HSE06 with spin–orbit coupling run on La2Zr2O5Se2 [I4/mmm], electrons finished: Seebeck coefficient at 900 K and a carrier concentration of 1e+18 cm⁻³ = -638 μV/K, Seebeck coefficient at 900 K and a carrier concentration of 1e+19 cm⁻³ = -440 μV/K, Seebeck coefficient at 900 K and a carrier concentration of 1e+20 cm⁻³ = -251 μV/K, Seebeck coefficient at 900 K and a carrier concentration of 1e+21 cm⁻³ = -90 μV/K